Within optB86b-vdW, orthorhombic K2AsP2 (Fddd) is found to have a formation energy of -0.46 eV/atom.
monoclinic Cu8In7CrSe8S8 (C2) was studied in r2SCANh, where its formation energy equals -0.63 eV/atom.
Mg2ZrN2 (P-3m1) was studied in r2SCAN+rVV10, where its formation energy equals -1.24 eV/atom.
Within r2SCAN, K3ReN3 (P21/c) is found to have a formation energy of -0.47 eV/atom.
Within r2SCAN, hexagonal Dy-Pd-Al compound DyPdAl (P-62m) is found to have a formation energy of -0.92 eV/atom.
Within r2SCAN, orthorhombic iron aluminum boride (Fe3Al2B2) (Cmmm) (spin-restricted) is found to have a formation energy of -0.17 eV/atom.
orthorhombic lanthanum nickel oxide (La9Ni5O19) (Pmma) was studied in r2SCAN, where its formation energy equals -2.90 eV/atom.
Within r2SCAN, hexagonal zirconium cobalt phosphide (Zr2Co12P7) (P-6) is found to have a formation energy of -0.72 eV/atom.